First-principles data

formula & symmetry & system & method & remark & result & observed \\
\hline
Sc2Ni2Sn(100) slab & P4/mbm & 3.6 Å film & r2SCAN meta-GGA & - & workfunction 3.3 eV & - \\
SbI3 & - & sheet & DFT-LDA & - & average in-plane Young's modulus Y_2D 16.46 N/m & - \\
galena (lead(II) sulfide) & Fm-3m & - & GW (G0W0@PBE) & - & calculated E_g 0.6 eV & band gap 0.41 eV (cubic, 298 K) \\
Al2HfO5 & Cmcm & - & DFT (PBE) & - & effective mass of electrons 0.45 m_e & - \\
CsRbH2 & R-3m & (11-20) surface, 4.3 Å film & RPBE & doubtful: it includes the strain energy of another functional's geometry & surface energy per unit area 0.1 J/m2 & - \\
Mg2CdO3(100) slab & C2/m & 13.2 Å film & revPBE & - & EA 2.5 eV & - \\
HfTi2N3(110) slab & I4/mmm & 6.5 Å film & PET-MAD-S 1.6 (machine-learned potential) & - & surface energy per unit area 1.4 J/m2 & - \\
Zr3CN2 & P-3m1 & (10-10) surface, 8.5 Å film & DFT (PBE) & - & calculated E_g 0.0 eV & - \\